Simulation summary

Within DFT (PBEsol), SrSnN2 in I-42d is found to have an electron effective mass m* of 0.22 m₀.
Within r2SCAN+SOC, NaSr2LaSe4 in P2/m is found to have a formation energy per atom of -2.18 eV per atom.
Within PET-MAD-S 1.6 (machine-learned potential), MoRu₅Si₄ in P4/mmm is found to have a single-crystal elastic constant C44 of 111.4 GPa, a Poisson's ratio (Hill) of 0.281, a longitudinal sound speed in the polycrystalline material of 6.538 km/s, a transverse wave speed cT in a polycrystalline solid of 3.609 km/s and a Debye characteristic temperature from elastic data of 511.9 K.
NiAl2 in Immm was studied in r2SCAN+rVV10, where its formation energy per atom equals -0.40 eV per atom.